DFT results

Calculations on a TaGe2(10-10) (P6222)/GaP(110) (F-43m) stack with r2SCAN+rVV10 yield a shortest interatomic distance across the interface of 2.35 Å and an interface dipole potential of -0.940 eV.
Calculations on the ZnSe(100) (F-43m)/FeP2(101) (Pnnm) heterojunction with r2SCAN+rVV10 with HSE06 band edges yield an Ev(ZnSe) - Ev(FeP2) of -0.473 eV and an Ec(ZnSe) - Ec(FeP2) of 0.254 eV.
Calculations on HfNF (R-3m) with r²SCAN yield a mean atomic volume of 11 Å³/atom.
Calculations on a Zr(0001) (P63/mmc) contact on BAs(111)B (F-43m), fit 2 with r2SCAN+rVV10 with HSE06 band edges (remark: this method failed a lab check: a barrier's change between two metals on one substrate) yield an electron Schottky barrier of 1.05 eV and a hole Schottky barrier of 0.702 eV.